DFT results

| formula | system | method | remark | minimum Sn–O bond length [Å] | length of the longest tin–oxygen bond [Å] | Sn(surface)-Cl(adsorbate) bond distance [Å] |
|---|---|---|---|---|---|---|
| bare r-SnO₂(110) (rutile phase) | surface Sn atom (bonded to 5 O, and to Cl of the adsorbate; 1.3 Å below the adsorbate-free surface's top heavy atom) beside reacted SiMe3Cl (split into C3H9Si (on O) and Cl (on Sn)), surface coverage 0.78 nm⁻² | r2SCAN+rVV10 | other products may be lower | 2.08 | 2.11 | 2.37 |